Simulation summary

crystal  space group  case  functional  remark  result
Sc6CuP2  P-62m  -  PBEsol+SOC  -  calculated band gap 0.00 eV
MgCdZnO3  P-3m1, #164  -1% uniaxial strain along [0001]  hybrid DFT (HSE06)  -  calculated band gap 2.73 eV
MnFe2Pt  I4/mmm, #139  -  DFT (r2SCAN)  not the ground state  lowest zone-centre optic mode frequency (negative when imaginary) 130.9 1/cm
In3Al3P5As  Cm, #8  on the lattice of In3Al3P5Sb  hybrid DFT (HSE06)  -  average nearest-neighbor distance 2.455 Å; average nearest-neighbor distance at the 4-coordinate As site 2.533 Å
Ta5Pt  C2/m  -  DFT-PBEsol  -  density of electronic states g(E) within roughly 0.2 eV on either side of the Fermi level 0.655 states/eV per atom
Y4CSeS2  P2/m  -  hybrid DFT (HSE06)  -  density of electronic states g(E) within roughly 0.2 eV on either side of the Fermi level 0.235 states/eV per atom
VRuBi  F-43m, #216  -  PET-MAD-S 1.6 (machine-learned potential)  -  average volume per atom 19.3 Å³/atom
YRu2GeSi  I4mm, #107  +2% biaxial strain in the (001) plane  DFT (r2SCAN)  -  lowest zone-centre optic mode frequency (negative when imaginary) 122.1 1/cm
La5AgS8  F-43m, #216  -  hybrid DFT (HSE06)  -  ΔHf -2.09 eV per atom
Li2MgCdP2  P-4m2, #115  -  revTPSS  -  average volume per atom 18.3 Å³/atom
Sr4Au2N  I4/mmm, #139  -  DFT (r2SCAN)  -  unit cell dimension a 5.107 Å; unit cell dimension c 15.82 Å; density 6.103 g/cm³; average nearest-neighbor distance 2.751 Å
Zr2Ti2PbSb  I4mm  -  HSE12s  -  density of electronic states g(E) within roughly 0.2 eV on either side of the Fermi level 0.644 states/eV per atom
K2Pt3Se4  Fmmm  -  DFT-PBEsol  -  calculated band gap 0.73 eV
MnFe2In  Fm-3m, #225  -  DFT (r2SCAN)  -  ΔHf 0.30 eV per atom
Zn4Mg2Se4TeS  Cm  -  DFT-PBEsol  -  ΔHf -0.77 eV per atom
Ca4Sn3As5  Cm, #8  -  DFT (r2SCAN)  -  calculated band gap 0.00 eV
Zr2As2O  C2/m  -  AM05  -  density of electronic states g(E) within roughly 0.2 eV on either side of the Fermi level 0.195 states/eV per atom
GeSi7C2  R3m, #160  -  DFT (r2SCAN)  without LO-TO splitting  highest optical phonon frequency at Γ 749 1/cm
SiGe  I213, #199  on the lattice of SiSn  DFT-PBEsol  doubtful  resistivity ρ at 300 K 41.5 uOhm cm
BaMg2As2  I4/mmm, #139  -  DFT-PBEsol  -  Voigt–Reuss–Hill shear modulus 23.78 GPa; E_VRH 60.56 GPa; single-crystal elastic constant C11 102.6 GPa; single-crystal elastic constant C12 13.98 GPa; single-crystal elastic constant C13 25.59 GPa
Y3GeTeSe  C2, #5  -  hybrid DFT (HSE06)  -  density of electronic states g(E) within roughly 0.4 eV on either side of the Fermi level 0.274 states/eV per atom; ΔH_mix relative to Y3GeTe2 (Immm) and Y3GeSe2 (Immm) 18.71 meV atom⁻¹
In4AlSb4As  Imm2, #44  -  hybrid DFT (HSE06)  -  calculated band gap 0.47 eV
Ca2AlNO2  Cmc21, #36  -  DFT (r2SCAN)  -  average volume per atom 14.6 Å³/atom
Zr6Ta3IrRh2  Cmmm, #65  -  LDA (VWN)  -  density of electronic states g(E) within roughly 0.4 eV on either side of the Fermi level 0.914 states/eV per atom